Simulation summary

An F atom (bonded to 2 Ga of the surface) of reacted SiF4 (split into F3Si (on Ga and O) and F (on Ga)) on β-Ga2O3 (010) surface without adsorbates (adsorbed at a surface density of 0.73 × 10¹⁴ per cm²) was studied in r2SCAN on r2SCAN+rVV10 geometries (remark: the surface is metastable, as it has a lower form; other products may be lower), where its Bader charge on F in the ground state equals -0.73 e, its q_Bader(F) with the core hole (hole charge included) equals 0.00 e and its Bader electrons gained by the adsorbate upon core-hole creation (overestimates the charge transfer) equals 0.25. Within r2SCAN on r2SCAN+rVV10 geometries, an F atom (bonded to Cl) of intact adsorbed ClF3 on bare anatase TiO2(101) (coverage 0.86 per nm²) (remark: at best metastable, as a reacted form is lower) is found to have a Bader charge on F in the ground state of -0.40 e. Within r2SCAN on r2SCAN+rVV10 geometries, an F atom (bonded to Si of the surface; F-surface Si 1.58 Å; one of 2 alike) of the adsorbed product of the step WF5* → WF4* + F* (earlier: WF6 dissociates at its bond to F) on bare β-Si3N4(0001) (coverage 0.67 per nm²) (remark: the surface is metastable, as it has a lower form; the product may have lower forms) is found to have a Bader charge on F in the ground state of -0.84 e, a q_Bader(F) with the core hole (hole charge included) of -0.04 e, a Bader electrons gained by the adsorbate upon core-hole creation (overestimates the charge transfer) of 0.20 and a difference between the highest and lowest initial-state F 1s shifts of like atoms of 0.10 eV. Within r2SCAN on r2SCAN+rVV10 geometries, an F atom (bonded to B, and to Hf of the surface; F-B 1.45 Å, F-surface Hf 2.29 Å) of intact adsorbed BF3 on pristine (001) facet of m-HfO2 (adsorbed at a surface density of 0.95 × 10¹⁴ per cm²) (remark: the surface is metastable, as it has a lower form; partly dissociated, with a bond stretched by over 18%; at best metastable, as a reacted form is lower; a bond of the surface opens) is found to have a Bader charge on F in the ground state of -0.82 e, a q_Bader(F) with the core hole (hole charge included) of -0.03 e and a Bader electrons gained by the adsorbate upon core-hole creation (overestimates the charge transfer) of 0.18. An F atom (bonded to Ta) of intact adsorbed TaF5 on clean TiN(100) slab (adsorbed at a surface density of 0.86 × 10¹⁴ per cm²) was studied in r2SCAN on r2SCAN+rVV10 geometries, where its Bader charge on F in the ground state equals -0.66 e, its q_Bader(F) with the core hole (hole charge included) equals 0.02 e and its Bader electrons gained by the adsorbate upon core-hole creation (overestimates the charge transfer) equals 0.81.